Computed values

At the r2SCAN level, Rh (rhodium) (#225) (uniaxial strain ⊥ (110), zero transverse strain) (remark: run without spin, though a magnetic state lies lower at the highest stress) shows a d(Rh–Rh) (most elongated Rh–Rh bond, tensile strain ε = 0%) of 2.687 angstrom, a d(Rh–Rh) (most elongated Rh–Rh bond, tensile strain ε = 1.2%) of 2.719 angstrom, a d(Rh–Rh) (most elongated Rh–Rh bond, tensile strain ε = 3%) of 2.768 angstrom, a d(Rh–Rh) (most elongated Rh–Rh bond, tensile strain ε = 6%) of 2.848 angstrom and a d(Rh–Rh) (most elongated Rh–Rh bond, tensile strain ε = 9%) of 2.929 angstrom.